Al(CH3)F2/Mo(321); optB88-vdW//rev-vdW-DF2 (remark: the same calculation in rev-vdW-DF2 missed its lab check); ΔE_ads (negative for stable adsorption) -2.41 eV; formation energy relative to Al(s), CH4(g), HF(g) and H2(g) -4.75 eV
SiCl4 adsorbate on a clean CoSi2(111) substrate ending in a Si/Co/Si trilayer, molecularly adsorbed at 0.91 per nm²; rev-vdW-DF2 (remark: not checked against measurements; at best metastable, as a reacted form is lower in r2SCAN+rVV10); binding energy to the surface (negative if bound) -0.38 eV
NH3 on an aminated monoclinic HfO2(001) slab with 3.8 bridging NH2 and 3.8 bridging OH per nm², molecularly adsorbed at 0.95 per nm²; HSE06-D3//r²SCAN+rVV10 (remark: not checked against measurements; the surface is metastable, as it has a lower form); binding energy to the surface (negative if bound) -0.91 eV
Ru(EtCp)2 adsorbed on Ru(0001), with a quarter layer of O in hcp hollows (2×2), coverage 0.99 per nm², intact; rev-vdW-DF2 (remark: not checked against measurements); binding energy to the surface (negative if bound) -1.27 eV